Calculated properties

Compound & Space group & Method & Result \\
\hline
monoclinic Li4P2O7 & P2_1/c & r²SCAN+SOC & SOC-induced valence-band spin splitting 0.00 meV; coefficient α of the SOC-induced valence-band spin splitting 0.00 eV Å; CB spin splitting 0.00 meV; spin-splitting coefficient α_CB 0.00 eV Å \\
tetragonal La2Ni4CuSn3 intermetallic & P-4m2 & r2SCAN & E_f -0.45 eV per atom \\
LaIr2SnP & P4/nmm & r2SCAN & imaginary dielectric function ε_2 (interband only) at 3 eV 15; imaginary dielectric function ε_2 (interband only) at 5 eV 10 \\
ScGaGe2 & I4/mmm & r2SCAN & ρλ product along the least favorable axis 14.5 ×10⁻¹⁶ Ω m² \\
monoclinic Ca4AuIn intermetallic & C2/c & r2SCAN & g(E_F) 0.70 per eV per atom \\
orthorhombic LaY3B24 (lanthanum yttrium boride) & Pmmm & r2SCAN & mean Bader charge on lanthanum atoms 1.75 e; mean Bader charge on yttrium atoms 1.93 e; mean Bader charge on boron atoms -0.31 e \\
NbV4Ru5 & P4/mmm & r2SCAN & g(E_F) 0.85 per eV per atom \\
cubic Mo4Ni2C (molybdenum nickel carbide) & Fd-3m & r2SCAN & electric field gradient V_zz at Ni -2.01 ×10²¹ V/m²; asymmetry parameter η of the Ni EFG tensor 0.00; unsigned quadrupole coupling constant (QCC) of Ni 7.88 MHz; highest Ni NQR frequency 3.94 MHz; electric field gradient V_zz at C -0.01 ×10²¹ V/m² \\
monoclinic InSiSe3 & C2/m & r²SCAN+rVV10 & indium 5s occupation number per atom 1.1; VBM-referenced center of mass of the occupied In 5s partial DOS -5.41 eV; indium 5p occupation number per atom 1.6; silicon 3p occupation number per atom 2.3; selenium 4p occupation number per atom 4.4; VBM-referenced center of mass of the occupied Se 4p partial DOS -3.03 eV \\
orthorhombic Rb2AgSb (rubidium silver antimonide) & Cmcm & r²SCAN+rVV10 & n-type DOS effective mass 0.52 m₀; effective DOS N_c (T = 300 K) 9.3e+18 cm^-3; spacing of the two lowest CBs 0.18 eV; hole eff. mass 3.1 m₀; effective hole mass for density of states calculations 6.9 m₀; effective density of states in the valence band at 300 K 4.5e+20 cm^-3 \\
Hf2Ir2Al & Immm & r2SCAN & hafnium 5d density of states at the Fermi energy per eV per hafnium atom 0.85; iridium 5d density of states at the Fermi energy per eV per iridium atom 0.30; aluminum 3p density of states at the Fermi energy per eV per aluminum atom 0.34 \\
orthorhombic Zr2CuAl intermetallic & Amm2 & r2SCAN & imaginary dielectric function ε_2 (interband only) at 0.5 eV 55; imaginary dielectric function ε_2 (interband only) at 0.75 eV 41; imaginary dielectric function ε_2 (interband only) at 1 eV 33; imaginary dielectric function ε_2 (interband only) at 1.25 eV 23; imaginary dielectric function ε_2 (interband only) at 1.5 eV 19; imaginary dielectric function ε_2 (interband only) at 2 eV 15 \\